Calculated properties

Q: What does r2SCAN+rVV10 give for a (1 0 0)-oriented surface of As2 Cd1 (space group I4_122) (As-terminated, with 2 Cd beneath and, on the other side, terminated by 2 As, with As beneath)?
A: The mean surface energy is 0.68 J/m², the filled surface states above valence top is 0.15 eV, the empty surface states below conduction bottom is 0.16 eV and the mean tensile surface stress averaged over directions is 0.7 N/m.

Task: estimate the r²SCAN result for the (10-10) surface of La5Si3O13 (space group P63/m) (ending in half a plane of O over La, from the bulk band edges).
Answer: electron affinity 2.0 eV

Task: estimate the r²SCAN result for a (11-20)-oriented surface of Be4 Na1 O7 Sb1 (space group P6_3mc) (terminated by a half-occupied layer of Be2O4, with NaBe2SbO3 beneath, from the bulk band edges).
Answer: electron affinity 3.2 eV

Task: estimate the r²SCAN result for a (1 1 -2)-oriented surface of Ba1 O8 P2 Si1 (space group C2/m) (O-terminated, with O and 2 O beneath).
Answer: filled surface states above valence top 0.52 eV, empty surface states below conduction bottom 0.45 eV and tensile surface stress averaged over directions 1.4 N/m

Task: estimate the r2SCAN with HSE06 band edges result for the point defect O_N in N2 W1 (space group Fd-3m) (chemical potential limit: equilibrium with host decomposition phases) (remark: further charges may be stable).
Answer: formation energy with Fermi level in mid gap -0.62 eV

Task: estimate the r2SCAN+rVV10 result for Hf1 S4 V1 (space group C2/m).
Answer: energy of formation -1.4 eV/atom

Q: What does HSE06 give for Ru on Hf's site in HfO2 (space group Pca21)?
A: The emission width at 300 K (electron capture at charge 0) is 0.67 eV.

Task: estimate the HSE06 result for Zr on Al's site next to Zr on Al's site in wurtzite AlN (space group P63mc).
Answer: net spin moment (charge +2) 0 μB, net spin moment (charge +1) 1 μB, net spin moment (charge -1) 1 μB and net spin moment (charge -2) 0 μB

Q: What does r²SCAN give for a (0 1 0)-oriented surface of F6 Pd1 Sc1 (space group P-1) (F-terminated, with 2 F beneath)?
A: The moment within spheres of topmost atoms (Pd) is 0.59 μB.

Task: estimate the r2SCAN with HSE06 band edges result for Al vacancy in Y4Al2O9 (space group P21/c) (site 4e at 0.09 0.68 0.38).
Answer: unpaired electrons (charge -3) 0.00

Q: What does r2SCAN+rVV10 give for a neutral Ge vacancy in La6Ge2PS3 (space group C2/m) (Ge-rich)?
A: The defect formation energy is 2.4 eV.

Q: What does r2SCAN with HSE06 band edges give for Cl on O's site in Sr2Al2O5 (space group Ima2) (site 8c at 0.14 0.05 0.49)?
A: The unpaired electrons (charge +1) is 0.00, the unpaired electrons (charge 0) is 1 and the unpaired electrons (charge -1) is 0.00.